| Formula | System | Functional | Remark | O K-edge XAS peak cross-section (1st of 5 peaks) [Mb] | O K-edge XANES peak height (absolute cross section, 2nd of 5 peaks) [Mb] | Oxygen K-edge X-ray absorption cross section at peak 3 of 5 [Mb] | Absolute height of the 4th of 5 oxygen K-edge XAS peaks [Mb] | Absolute height of the 5th of 5 oxygen K-edge XAS peaks [Mb] |
|---|---|---|---|---|---|---|---|---|
| amorphous InGaZnO4 | O atom (neighbours Ga at 1.83 Å (which has 4 O), Zn at 1.98 Å (5 O), In at 2.04 Å (5 O)), defect-free, quenched sample 3, 1 eV broadening, energy scale calibrated to ZnO's measured peak | LAK with a full core hole on r2SCAN geometries | not checked against measurements; a learned potential made the glass | 0.82 | 0.81 | 0.44 | 0.32 | 0.40 |